Simulation summary

According to PBEsol on HSE06 geometries, the Cl_{C}-Ga_{Si} complex in 4H-SiC (4H polytype, charge +1, spin 1/2, on the hexagonal site of C and the hexagonal site of Si, about Cs symmetry) has a net spin on all the C atoms of 0.30 electrons, a net spin on all the Cl atoms of 0.02 electrons, a net spin on all the Ga atoms of 0.00 electrons and a net spin on all the Si atoms of 0.67 electrons.